r²SCAN run on Sr2NiZn2P3 in #194, Cu_Zn, 1-in-12 replacement (remark: doubtful) finished: spin polarization near E_F = -21.48 %, maximum local spin moment = 0.279 μB
r²SCAN run on Zn2Mo3O8 in #186, Si_O (next to 2 Mo and 1 Zn), 1-in-16 replacement finished: unit-cell edge length a = 5.808 Å, c-axis length = 10.24 Å, average distance from the impurity site to the 3 nearest atoms = 1.653 Å
AM05 run on Mg3Cd2HgTe6 in Cm, neutral Cd vacancy (site 1 of 2), 36-atom cell finished: computed largest energy gap near the Fermi level = 1.067 eV, computed HOMO-LUMO energy gap ΔE_HL = 0.000 eV
r²SCAN run on WO3 in #113, Sc_W, 1-in-8 replacement finished: unit-cell edge length a = 7.775 Å, c-axis length = 3.792 Å, average distance from the impurity site to the 6 nearest atoms = 2.042 Å, relative variation of the volume per atom = 2.741 %
TASK run on HfSnS4 in #26 finished: electron effective mass = 0.45 m_e
GGA-PBEsol run on Ca2TiPt3Si4 in #115, v_Pt^{0} (4-fold site), 30-atom supercell, elemental reference states finished: formation energy E_f = 3.77 eV
r²SCAN+D3(BJ) run on ZrSn2S6 in #162, 2D sheet, 1 monolayer finished: direction-averaged hole mass m_h (harmonic mean) = 0.479 m_e
HSE06+D3(BJ) run on HfZrV2Se8 in #12, 2D sheet, 1 monolayer finished: maximum local spin moment = 1.631 μB
GGA-PBEsol run on TiVRhGa in #216 (remark: doubtful: the moment doesn't fit the electron count, so bands are partly filled on this k-mesh) finished: computed HOMO-LUMO energy gap ΔE_HL = 0.000 eV
r²SCAN+rVV10+SOC run on Zr3FeAl3Si2 in #189, Hf_Zr, 11.1% Hf substitution finished: electronic density of states near the Fermi level (within about 0.4 eV) = 0.583 states/eV per atom
r²SCAN run on chalcopyrite CuGaSe2, Hg_Ga, 1-in-8 replacement finished: energy of substitution = 1.49 eV
r²SCAN run on Nb2CoSi2 in C2/m finished: electronic density of states near the Fermi level (within about 0.2 eV) = 0.493 states/eV per atom
GGA-PBEsol run on MgSnPAs (010) surface in #9, 12.7 Å thin film finished: electron affinity (EA) = 4.38 eV
HISS run on Na4InBr5, (100) film, about 14 Å thick ({310} on the underlying cubic axes), with Li for the outermost Na finished: ionization potential = 5.02 eV
r²SCAN run on Hf2CSb in #166 finished: unit-cell edge length a = 3.436 Å, c-axis length = 20.65 Å, density ρ = 11.58 g/cm^3, mean NN distance = 2.481 Å, shortest interatomic distance = 2.302 Å
r²SCAN run on RaWF6 (11-20) surface in #166, 7.6 Å thin film (remark: doubtful: the gap is so narrow that the bands may be crossed or inverted) finished: computed direct band gap = 0.193 eV
MACE-MPA-0 (machine-learned potential) run on Cs4AgBr3 in #65 finished: cell volume per atom = 51.7 Å^3/atom
LDA run on Ga3Al2P4Sb (010) surface in #8, 7.9 Å thin film (remark: doubtful: it includes the strain energy of another functional's geometry) finished: specific surface energy = 0.92 J m⁻²
HSE run on ScInO3 in #146 finished: computed largest energy gap near the Fermi level = 4.667 eV, computed HOMO-LUMO energy gap ΔE_HL = 4.667 eV
MACE-MPA-0 (machine-learned potential) run on fergusonite YNbO4 in C2/c, Te substituting for Nb, 1 in 8 finished: energy of substitution = 6.32 eV
GGA-PBEsol run on Ba3ZrCr2O9 in #164, v_O^{0} (next to 2 Cr), 30-atom host supercell finished: electronic density of states near the Fermi level (within about 0.4 eV) = 0.345 states/eV per atom, spin polarization near E_F = 98.45 %, total spin magnetic moment of the cell = 10 μB, maximum local spin moment = 1.979 μB
GGA-PBEsol run on Mg3N2 in P63/mmc, (10-10) surface, 12.0 Å film finished: ionization potential = 3.43 eV
GGA-PBEsol run on Be2HgZnS4 (010) surface in #8, 5.5 Å thin film finished: ionization potential = 6.04 eV
r²SCAN+SOC run on YZrB4 in #191, Zr_Y^{0}, 24-atom supercell, elemental reference states finished: formation energy E_f = -1.07 eV